First-principles data

polar orthorhombic (Pca21) ZrO2 with Eu on 6.25% of the cation sites and compensating vacancies on 1.56% of the O sites, stress-free, one quasi-random Zr30Eu2O63 cell, single domain, axis 1 the long one and 3 along the polarization as counted from fluorite; LDA (remark: not checked against measurements); e33 -1.14 C/m²; e31 1.05 C/m²; e32 -1.54 C/m²; e15 0.12 C/m²; e24 1.00 C/m²
Pca2₁ Hf0.5Zr0.5O2 with 6.25% Sn on the cation sites, film orientation (111), biaxial strain +2%, alloy model: one Hf15Zr15Sn2O64 SQS, domain state: single, tensor axes: 1 = long axis, 3 = P direction from the fluorite reference; GGA-PBEsol (remark: not checked against measurements); e33 -1.92 C/m²; e31 -3.26 C/m²; e32 -2.12 C/m²; e15 -0.52 C/m²; e24 0.61 C/m²